Simulation summary

| Formula | Symmetry | Case | Functional | Remark | Result |
|---|---|---|---|---|---|
| theta-Al2O3 | C2/m | Hf on Al's site next to a vacancy of O, charge 0, spin 1/2, on the Al site with 6 O at a mean 1.93 Å and the O site with 3 Al at a mean 1.79 Å, about Cs symmetry, nucleus: Hf with 5 O at 2.07 to 2.27 Å, part of the defect and with the most spin | hybrid DFT (HSE06) | hardly checked against measurements for such a metal; the orbital term is left out, and may be large; the isotropic part lacks core polarization | ¹⁷⁷Hf Fermi contact hyperfine interaction 26.7 MHz; axial part (A∥ − A<sub>iso</sub>)/2 of the ¹⁷⁷Hf hyperfine tensor -16.9 MHz |
| third transition state (TS3) in the aqueous cleavage of the Si-Si bond of SiH<sub>2</sub>(SiH<sub>3</sub>)-SiH<sub>3</sub>, a cluster model of silicon, by HF<sub>2</sub>⁻ | - | no further explicit waters, etchant at 1 mol/L, associative path; at this point: H transfer | B3LYP-D4/C-PCM | - | interatomic distance r(Si-Si) for the bond to the departing group 3.534 Å; magnitude of the unstable-mode frequency 136 cm⁻¹ |
| HF<sub>2</sub>⁻-induced splitting of SiH<sub>2</sub>(OH)-SnH<sub>3</sub> (SiGeSn model cluster) at its Si–Sn bond under aqueous conditions | - | with 3 extra explicit water molecules and 1 M etchant, via an associative route | PBE0-D3(BJ)/SMD//B3LYP-D4 | this method missed its lab check; in ωB97M-V/SMD it lies below a neighboring minimum, so is no barrier from that side | Gibbs free energy change ΔG on going from the separated reactants to the second TS (Si–Sn scission) at 25 °C 27.6 kJ mol⁻¹; G(TS4) − G(separated reactants) for H transfer at 25 °C -5.7 kJ mol⁻¹ |
| overall deposition reaction ScI<sub>3</sub>(g) + 5/2 SiH<sub>2</sub>Cl<sub>2</sub>(g) → ScSi(s) + 3/2 SiI<sub>2</sub>(g) + 5 HCl(g) | - | - | ωB97M(2) with measured sublimation enthalpies and rev-vdW-DF2's formation energy of the solid | the same calculation in ωB97M-V missed its lab check | ΔH<sub>rxn</sub>(298 K) 6.15 eV |
| freestanding (001)-oriented ZrO<sub>2</sub> thin film 6 cation layers thick, cut from the ferroelectric orthorhombic Pca2_1 phase | - | polar c axis, 1 HF adsorbed on each surface per 27 Å² cell, surfaces labeled by the as-cut polarization | r²SCAN+rVV10 | not checked against measurements; the film left that phase as it relaxed, and what it became depends on the search; rough, as the bare film leaves this phase | energy of adsorption on the initially bare film, per HF (negative when energetically favoured) -2.470 eV |
| otherwise clean GaAs(001) surface in its c(4×4)α reconstruction | - | reaction AsH2C(CH3)3(g) + CH3* → AsHC(CH3)3* + CH4(g) (exchange with a surface group; the molecule's H atom bonds to the surface group's C atom, and the rest of the molecule stays on the surface) at a surface Ga atom, an adjacent As H-terminated, middle dimer in its block, cell 1.28 nm² | RPBE//r²SCAN+rVV10 | not checked against measurements | activation energy from the adsorbed state 1.45 eV; E<sub>TS</sub> relative to separated reactants 1.39 eV; reverse activation energy from the adsorbed products 1.15 eV |
| gas-phase dissociation TiCl3(hmds) → TiCl2(hmds) + Cl | - | hmds: bis(trimethylsilyl)amido | B2GP-PLYP-D3(BJ)//ωB97X-D3(BJ) | not checked against measurements | BDE(0 K) 4.17 eV |
| α-cristobalite SiO2(101) with 4.9 NH2 per nm² | - | band of the antisymmetric N-H stretch of weakly hydrogen-bonded NH2 bonded to Si (2 modes per cell) at the reacting site after the step N-H* + HfCl4 → N-HfCl3* + HCl, 1.6 nm² cell | r²SCAN+rVV10 | one of several forms of this termination; the product may have lower forms | avg. bond length (stretching bonds) 1.012 Å; Cartesian harmonic force constant k coupling the two atoms along their bond 41.9 eV/Å² |
| the reaction RuCl4* + H* → RuCl3* + HCl* on Al-terminated RuAl(100) precovered with 16.7 H per nm² | - | 1.07 nm² cell | RPBE//rev-vdW-DF2 | the barrier may be too high, as the path starts above the reactants' lowest state; the layer rearranges into a higher form than its reference, and a lower one may exist; only an estimate, as no saddle converged; the clean surface's value is doubtful; further bonds break past the saddle | E<sub>TS</sub>(covered) − E<sub>TS</sub>(clean), both relative to the gas phase 1.81 eV |
| zinc telluride | - | hydrogen interstitial defect next to a tellurium vacancy, most stable geometry for each charge state | DD-r²SCAN | not checked against measurements | lowest principal elastic dipole moment at charge +1 and E<sub>F</sub> = E<sub>v</sub> (positive sign: defect expands the lattice) -5.7 eV; middle of the three eigenvalues of the elastic dipole P, charge state q = +1, Fermi level pinned at the VBM, P > 0 for expansion 2.4 eV; maximum eigenvalue of the elastic dipole tensor P<sub>ij</sub> for q = +1 and E<sub>F</sub> = E<sub>VBM</sub> (positive = expansive) 2.9 eV |
| an extra Ga atom in amorphous Ni50Ta50 | - | relaxed from the largest voids, mean over sites | PBEsol on r²SCAN geometries | not checked against measurements; a learned potential made the glass | solution energy with bulk gallium as the reference state -0.05 eV |
| a-Ga-Zn-O (cation ratio Ga:Zn = 5:1) | - | O atom (neighbours Ga at 1.91 Å (which has 4 O), Ga at 1.93 Å (5 O), Ga at 1.99 Å (5 O)), quenched sample no. 2, free of defects, convolved with a 1 eV broadening function, energies calibrated on the observed peak of ZnO | LAK with a full core hole on r²SCAN geometries | such values missed their lab check; a learned potential made the glass | photon energy at which the O K-edge absorption cross section first reaches 0.25 Mb 532.19 eV; O K-edge XAS centroid (528–548 eV) 539.26 eV; E<sub>peak</sub> (O K-edge XAS, peak 1 of 3) 533.8 eV; energy of the 2nd of 3 maxima in the oxygen K-edge X-ray absorption spectrum 537.4 eV; O K-edge absorption peak energy (3rd of 3 peaks) 541.3 eV |
| SiH<sub>3</sub>SiH<sub>2</sub>SiH<sub>2</sub> adsorbate on the CoSi(100) slab with mixed Co–Si termination and a pre-existing adlayer of 3.4 CH<sub>2</sub>CHCH<sub>2</sub> units per nm² | - | cell cross-section 1.17 nm^2 | optB88-vdW//rev-vdW-DF2 | the same calculation in rev-vdW-DF2 missed its lab check on clean surfaces; the layer rearranges into a higher form than its reference, and a lower one may exist | E<sub>form</sub> using SiH<sub>4</sub> gas and H<sub>2</sub> gas as references -0.89 eV |
| 4H-silicon carbide | - | fluorine interstitial defect next to magnesium on the silicon site, 4H polytype, charge 0, spin 1/2, on the quasi-cubic site of Si, about Cs symmetry, nucleus: Si with 4 C at 1.86 to 1.93 Å and 1 Mg at 2.64 Å, 1.86 Å from the atom with the most spin | DD-PBE0 on HSE06 geometries | the isotropic part lacks core polarization | ²⁹Si isotropic hf coupling (A<sub>xx</sub> + A<sub>yy</sub> + A<sub>zz</sub>)/3 25.1 MHz; axial spin-dipolar term b of the ²⁹Si A-tensor (A∥ = a<sub>iso</sub> + 2b) -1.11 MHz |
| loss of one H atom from adsorbed CH<sub>3</sub>CH<sub>2</sub>OH to the Ru(0001) surface, leaving CH<sub>3</sub>CHOH* and H*, at a CO precoverage of 9.8 per nm² | - | cell cross-section 1.02 nm^2 | optB88-vdW//rev-vdW-DF2 | the same calculation in rev-vdW-DF2 missed its lab check on clean surfaces' barriers; the barrier may be too high, as the path starts above the reactants' lowest state | activation barrier relative to the adsorbed reactant 1.51 eV |
| beta-Ga2O3 | C2/m | vanadium (V, which isn't a vacancy) on Ga's site, on the Ga site with 4 O neighbours at a mean 1.84 Å, net spin 0 μB at charge +2 and 1 μB at charge +1, in a metastable form at charge +1 | DFT (r2SCAN) | from an extrapolated curve; such barriers missed their lab check, and real ones can be far lower | electron capture barrier E<sub>b</sub> (classical, CCD, initial charge state q = +2) 0.03 eV |
| IGZO | - | O primary knock-on atom (PKA), layered, Ga/Zn-ordered structure, axes b < a < c, bonded to 1 Ga and 3 In, 182-atom cell at 0 K, kicked along [-1 0.76 0.51], 20° from pointing at a bonded neighbour, on a line that passes 0.8 Å from the In atom 2.1 Å ahead, one trajectory after a recoil of 29.7 eV | r²SCAN molecular dynamics | may be off, as a trajectory didn't conserve energy well | closest approach between any two indium atoms in the cell 2.60 Å; closest approach between any indium atom and any oxygen atom in the cell 1.33 Å; closest approach between any indium atom and any zinc atom in the cell 2.78 Å; closest approach between any two oxygen atoms in the cell 1.25 Å; closest approach between any oxygen atom and any zinc atom in the cell 1.59 Å; closest approach between any two zinc atoms in the cell 2.75 Å |
| amorphous In-Zn oxide (In:Zn = 1:5) | - | Zn atom (bonded to 5 O; to 4 O without the defect; 3.03 Å from the defect) at interstitial H (charge -1; as a hydroxyl; nearest metals Zn at 2.4 Å, Zn at 2.4 Å, Zn at 2.7 Å, Zn at 2.7 Å and Zn at 3.0 Å) | DFT (r2SCAN) | not checked against measurements; a learned potential made the glass; it may ionize in a larger cell; metals trap two of the electrons, and in HSE06 such forms are almost never as stable as charge +1; includes a lasting rearrangement of the glass; without the cell's charged background, about 0.2 eV higher per unit of positive charge; with the core hole its sign may differ | Zn 1s XPS binding energy shift (initial-state approximation) referenced to the mean of all Zn sites in the defect-free film 0.11 eV; initial-state ΔBE(Zn 1s) vs. the same atom without the defect 0.00 eV |
| InAs(110) (clean surface) | - | etch step CH3Cl(g) → CH3 (on 1 As) + Cl (on 1 In) (CH3Cl breaking its C-Cl bond), supercell cross-section 1.57 nm² | RPBE//r²SCAN+rVV10 | not checked against measurements | activation energy from the adsorbed state 0.71 eV; TS energy relative to isolated reactants 0.74 eV; reverse activation barrier 1.50 eV |
| Ti-segregated Cu(111)/wz-AlN(0001) coincidence interface, Al-terminated | - | solute coverage 1 atom per 0.72 nm², 13:9 coincidence cell, 13.9° rotation, AlN strained -2.2% and -2.2% | RPBE | not checked against measurements; an idealized interface, with no sites tried inside the AlN | energy change on moving the solute from a substitutional site in bulk Cu to the most stable segregation site -0.27 eV |
| aminated monoclinic HfO2(001), with 3.8 bridging NH2 and 3.8 bridging OH per nm² | - | band of the Hf-N stretch of NH bonded to two Hf and Mo (mixed with the antisymmetric Hf-O stretch of OH bonded to two Hf; bend of OH bonded to two Hf and Mo; one mode per cell) at the reacting site after the step N-H* + MoO2Cl2 → N-MoO2Cl* + HCl, 1.1 nm² cell | rev-vdW-DF2 | not checked against measurements; the product may have lower forms; less sure, as it couples to atoms that were held | infrared intensity I<sub>⊥</sub> (per cell, field perpendicular to the surface plane) 5.7 km/mol |
| zinc-blende aluminum phosphide | F-43m, cubic | bromine on the phosphorus site | DFT (r2SCAN) | - | r<sub>min</sub>(Br–Al), charge state q = 0 2.62 Å; Br displacement from the ideal lattice site, charge state 0 0.03 Å |
| palladium cluster (n = 4) on a bare TaN(100) substrate in the distorted cubic phase | - | lowest-energy flat-lying configuration | DFT-PBEsol | a soft, vacancy-free slab, unlike the real crystal | shortest Pd-Pd distance in the cluster 2.68 Å; shortest distance to a surface N atom 2.14 Å; Q<sub>Bader</sub> of the cluster -1.14 e; net spin magnetisation of the cluster by Hirshfeld partitioning 0.0 μB; adhesion energy from a single-point free-cluster reference at the supported geometry (positive if bound) 9.03 eV |
| EtSH adsorbed on GaN(0001), with three F for every four top Ga atoms | - | coverage 0.95 × 10¹⁴ cm⁻², molecular state | ωB97M-V//r²SCAN+rVV10 | not checked against measurements; the slab has an unscreened polarization field; a bond of the surface opens | adsorption energy, defined as E(adsorbate/surface) − E(surface) − E(free adsorbate) -1.81 eV |